Compound  Space group  System  Method  Remark  Result
BeCu$_2$I$_4$(101)  #121  10.5 Å film  SG4  -  ionization energy 5.2 eV
CaAgBi(10$\bar{1}$0)  #186  8.3 Å film  PET-OMAD-S (machine-learned potential)  -  surface energy γ 0.8 J m-2
BaMnFeP$_2$  #119  -  MACE-MPA-0 (machine-learned potential)  -  bulk elastic modulus 85 GPa
PtZn3  I4/mmm  (100) surface, 7.5 Å film  DFT-HSE06  doubtful  WF 4.4 eV
InAl$_3$P$_2$As$_2$  #156  Se substitutional on P (next to 1 Al and 3 In), 1 in 18  MACE-MPA-0 (machine-learned potential)  -  substitutional energy -0.3 eV
Ca$_3$Ag$_2$F$_8$(100)  #10  13.3 Å film  HSE03+SOC  -  E$_{vac}$ − E$_{CBM}$ 3.2 eV
SrGaBi(100)  #62  12.5 Å film  HISS+SOC  doubtful: it includes the strain energy of another functional's geometry  surface energy γ 0.7 J m-2
MgZrSb(001)  #139  14.7 Å film  DFT-r2SCAN  -  density of states N(E) averaged over approximately E$_F$ ± 0.2 eV 0.503 states/eV per atom